DFT results

## clean TiN(100) slab, surface Ti atom (bonded to 5 N, and to Al of the adsorbate; 0.1 Å below the adsorbate-free surface's top heavy atom) beside the adsorbed product of the step AlCl3 → AlCl2* + Cl*, adsorbed at an areal density of 0.86/nm²
PBEsol ΔSCF on r2SCAN+rVV10 geometries results
remark: its lab check passed, but had no case like this; its calibration, in a metal, may not carry over; the product may have lower forms
binding energy of the Ti 2p3/2 photoemission line (zero at the Fermi level, calibrated using one measured line): 454.61 eV

## orthorhombic-phase Hf0.5Zr0.5O2 with TiN(111) top and bottom electrodes and 5.6 O atoms added per nm², Ti atom (bonded to 4 N at 2.05 to 2.13 Å and 2 O at 2.14 to 2.21 Å; bonded to the added N; in the electrode's outer plane that the polarization points towards) at N on O's site (1.5 Å outside the electrode's outer plane that the polarization points towards) in a stack
LAK ΔSCF on r2SCAN geometries results
remark: atoms' shifts narrowly missed their lab check; one small model of the interface; the oxide has a head-to-head domain wall
Ti 2p3/2 CEBE (zero at E_F, scale calibrated to one measured line): 454.71 eV
ΔE_B(Ti 2p) relative to the electrode-interior average without the defect: -0.31 eV

## bare (101) surface of anatase TiO2, surface Ti atom (bonded to 5 O, and to Cl of the adsorbate; 0.8 Å below the adsorbate-free surface's top heavy atom; one of 2 alike) beside reacted SiCl4 (split into Cl3Si (on O and Ti) and Cl (on Ti)), adsorbed at an areal density of 0.86/nm²
PBEsol ΔSCF on r2SCAN+rVV10 geometries results
remark: its lab check passed, but had no case like this; its calibration, in a metal, may not carry over; other products may be lower; less sure for a transition metal in a compound
BE(Ti 2p3/2) relative to E_vac of the surface prior to adsorption (single-line experimental calibration): 462.81 eV

## TiN(001)/m-HfO2(010)/TiN(001) stack, Ti atom (bonded to 5 N at 2.05 to 2.13 Å and 1 O at 2.14 Å; bonded to the added O; 2.1 Å into the electrode from the electrode's outer plane) at interstitial O (2.3 Å into the electrode from the electrode's outer plane) in a stack
PBEsol ΔSCF on r2SCAN geometries results
remark: atoms' shifts narrowly missed their lab check; one small model of the interface; the stack has a lower, rebuilt form; includes a wider rearrangement of the stack; atoms move off their sites
Ti 2p3/2 CEBE (zero at E_F, scale calibrated to one measured line): 455.43 eV
ΔE_B(Ti 2p) relative to the electrode-interior average without the defect: -0.09 eV
titanium 2p chemical shift excluding final-state screening, referred to the average photoemission line inside the electrode when the defect is not present: -0.04 eV
ΔE_B(Ti 2p), final-state component, with zero at the mean line inside the electrode of the defect-free stack: -0.05 eV